Computed values

Au2Ge2Y (I4/mmm)
functional: r2SCAN+SOC
calculated VBM–CBM gap: 0.00 eV

O4Sc2Sr (Cmcm)
functional: HSE06
calculated VBM–CBM gap: 4.47 eV

F5GaK2 (P4/mmm)
functional: HISS
calculated VBM–CBM gap: 9.20 eV

Al2As2Sr (P6_3/mmc)
functional: r2SCAN0
calculated VBM–CBM gap: 1.48 eV

HgSeSn (Cmme), under biaxial strain of -2% in the (001) plane
functional: HSE06
calculated VBM–CBM gap: 0.00 eV

GeNi4Si (P4/mmm)
functional: HSE06
calculated VBM–CBM gap: 0.00 eV

MnCdSe2 (R-3m)
functional: WC
calculated VBM–CBM gap: 0.00 eV

As4GaIn4P (Imm2), -0.8% uniaxial deformation along [010]
functional: HISS
calculated VBM–CBM gap: 1.09 eV

Ge3Si (P-4m2), under 8 GPa pressure
functional: GFN1-xTB (tight binding)
remark: doubtful: the gap is so narrow that the bands may be crossed or inverted
calculated VBM–CBM gap: 0.07 eV

Ra2ZrSnO6 (Fm-3m), +2% biaxial strain in the (001) plane, other dimensions held
functional: LC-ωPBE
calculated VBM–CBM gap: 10.67 eV

AlGa2Sb3 (I-4m2), +3.6% uniaxial deformation along [100]
functional: r2SCAN
calculated VBM–CBM gap: 0.50 eV

GaO4ScZn (R3m)
functional: HISS
calculated VBM–CBM gap: 5.15 eV

chalcopyrite-type CuN2P
functional: CAM-B3LYP
calculated VBM–CBM gap: 6.59 eV

BeAg2SiTe4 (I-4)
functional: LDA
calculated VBM–CBM gap: 0.84 eV

Mo5W (Cmmm)
functional: r2SCAN-L
calculated VBM–CBM gap: 0.00 eV

TiSi2C3 (P3m1), at 15 GPa
functional: M06-2X
calculated VBM–CBM gap: 3.88 eV